Simulation summary

- orthorhombic Ta3B4 (space group Immm), S_{B} (3-fold site), site fraction 1/20: DFT-LDA (remark: doubtful: it includes the strain energy of another functional's geometry) substitution energy 4.68 eV